Computed values

formula & space group & method & remark & lattice constant a [Å] & lattice constant c [Å] & density [g/cm³] & mean distance to the nearest neighbour [Å] & shortest distance between two atoms [Å] \\
\hline
ZrCoPt₂ & I4/mmm, No. 139 & DFT-r2SCAN & - & 3.949 & 7.977 & 14.42 & 2.792 & 2.792 \\
MnFe₂F₈ & I4̄2m, No. 121 & DFT-HSE06 & not the ground state & 4.697 & 11.63 & 4.124 & 1.928 & 1.877 \\